Task: estimate the rev-vdW-DF2//r2SCAN+rVV10 result for H2O adsorbed on a full inhibitor layer of butylphosphonic acid (bound by BuPO3H2 + OH* → PC4H10O3* + H2O; 3.4 per nm²) on a-SiO2 (4.1 OH/nm²) (simulation cell cross-section 1.45 nm²) (remark: r2SCAN+rVV10 missed its lab check on layers' densities and losses; one patch of a glass that a learned potential made; the slab has a lower form).
Answer: E_ads of the molecule (negative = bound) -0.85 eV

Task: estimate the HSE06 result for Co on Hf's site in HfZrO4 [Pc] (net spin 4 μB at charge +1 and 5 μB at charge 0, in a metastable form at charge +1) (remark: the same atoms are lower as another defect; may be a broken-symmetry spin state; from an extrapolated curve; such values missed their lab check).
Answer: Franck–Condon relaxation energy in charge state +1 after a vertical transition from charge state 0 0.86 eV and mean number of phonons emitted (Huang–Rhys factor) on relaxing in charge state +1 from the charge 0 geometry 26